Simulation summary

cubic STO, In atom occupying a Ti lattice site by hybrid DFT (HSE06) => r_min(In–O), charge state q = +1 2.05 angstrom, displacement of In from the lattice site in charge state +1 0.04 angstrom